an adatom of Bi on free-standing monolayer 2H-MoTe2 | HSE06 (remark: lacks dispersion, which matters here; such sites, shapes and spins missed their lab check) | distance from the Bi atom to its nearest neighbour, Te (charge 0): 3.77 Å | height of the Bi atom above the sheet's outer atomic plane (charge 0): 3.17 Å | Bader charge of the Bi atom (charge 0): 0.06 e